Crystal	Symmetry	Case	Method	Result
ordered Ge0.75Si0.25	#12	+3% axial strain along [001] at fixed cross-section	GFN1-xTB (tight binding)	ΔE vs. the undeformed cell 7.844 meV/atom; σ_uniaxial (tensile > 0) 3.382 GPa
gold cobalt gallium sulfide (AuCo4GaS8)	#216	-	PET-OMat-S (machine-learned potential)	G_VRH 53.10 GPa; Hill Young's modulus E_H 136.8 GPa; elastic stiffness constant C11 169.9 GPa; elastic stiffness constant C12 76.69 GPa; elastic stiffness constant C44 57.92 GPa; Poisson's ratio from the Hill-averaged bulk and shear moduli 0.288
WMo3SeTe7	-	two-dimensional structure, biaxially strained in plane by +1%	DFT (PBE)	density of states N(E) averaged over approximately E_F ± 0.2 eV 0.259 states/eV per atom
titanium tantalum vanadium silicide (TiTaVSi6)	#3	+2% biaxial (100) strain at constant perpendicular cell length	DFT (PBEsol)	computed bandgap 0.00 eV